DFT results

r2SCAN+rVV10 with HSE06 band edges run on Sb2Se3(100)/CaGeN2(001) heterointerface finished: valence offset (film less substrate) = 0.526 eV, conduction offset (film less substrate) = -2.14 eV
r2SCAN+rVV10 with HSE06 band edges run on R-3m RbTbSe2(11-20) on P63/mmc InSe(0001), fit 2 (remark: 4f levels left out) finished: valence offset (film less substrate) = 0.525 eV, conduction offset (film less substrate) = 1.94 eV
r2SCAN+rVV10 with HSE06 band edges run on AlNbO4(110)/cubic LaAlO3(110) heterointerface finished: valence offset (film less substrate) = -0.339 eV, conduction offset (film less substrate) = -0.0926 eV
r2SCAN+rVV10 with HSE06 band edges run on RbLuSe2(10-14)/Cu2O(110) heterointerface finished: valence offset (film less substrate) = -0.397 eV, conduction offset (film less substrate) = 0.306 eV
r2SCAN+rVV10 with HSE06 band edges run on SrBi2Ta2O9(100)/KTaO3(100) heterointerface finished: valence offset (film less substrate) = -0.690 eV, conduction offset (film less substrate) = -0.384 eV
r2SCAN+rVV10 with HSE06 band edges run on ZnSnP2(110)/Ge(110) heterointerface finished: valence offset (film less substrate) = -0.897 eV, conduction offset (film less substrate) = 0.149 eV
r2SCAN+rVV10 with HSE06 band edges run on P63/mmc MoS2(0001) on Fm-3m LiI(111) finished: valence offset (film less substrate) = -0.283 eV, conduction offset (film less substrate) = -3.80 eV
r2SCAN+rVV10 with HSE06 band edges run on Immm Rb2PtS2(001) on F-43m AlAs(100), fit 2 finished: valence offset (film less substrate) = 0.954 eV, conduction offset (film less substrate) = 1.38 eV
r2SCAN+rVV10 with HSE06 band edges run on Si3Ge(110) [diamond structure (100)]/ZnAl2Te4(100) heterointerface finished: valence offset (film less substrate) = 0.552 eV, conduction offset (film less substrate) = -0.819 eV
r2SCAN+rVV10 with HSE06 band edges run on P-4m2 AlInP2(100) [zincblende (110)] on Pca21 HfO2(110) finished: valence offset (film less substrate) = 3.04 eV, conduction offset (film less substrate) = -0.816 eV
r2SCAN+rVV10 with HSE06 band edges run on P42/nmc Zn3P2(001) on P4mm BaTiO3(100) finished: valence offset (film less substrate) = 2.94 eV, conduction offset (film less substrate) = 0.827 eV
r2SCAN+rVV10 with HSE06 band edges run on Pnnm FeP2(101) on Fdd2 Au2O3(110) finished: valence offset (film less substrate) = 0.385 eV, conduction offset (film less substrate) = -0.502 eV
r2SCAN+rVV10 with HSE06 band edges run on CaNb2O4(011)/monoclinic BiVO4(110) heterointerface finished: valence offset (film less substrate) = 2.88 eV, conduction offset (film less substrate) = 1.83 eV
r2SCAN+rVV10 with HSE06 band edges run on MgTe2(110)/TiPtGe(110) heterointerface finished: valence offset (film less substrate) = -0.199 eV, conduction offset (film less substrate) = 0.0392 eV
r2SCAN+rVV10 with HSE06 band edges run on Fdd2 PtF4(100) on F-43m AlP(110) finished: valence offset (film less substrate) = -1.13 eV, conduction offset (film less substrate) = -0.0909 eV
r2SCAN+rVV10 with HSE06 band edges run on AlGaAs2(100) [zincblende (110)]/ScAl3N4(010) [wurtzite (11-20)] heterointerface finished: valence offset (film less substrate) = 1.93 eV, conduction offset (film less substrate) = -1.36 eV